Calculated properties

| Formula | Space group | Functional | Result |
|---|---|---|---|
| ordered K₁.₅Na₀.₅CrO₄ | P3̄m1 | DFT (PBEsol) | calculated band gap E_g 3.0 eV |
| ordered NbMoGe₀.₅Si₃.₅ | P4mm | LAK | formation energy from the elements -0.3 eV/atom |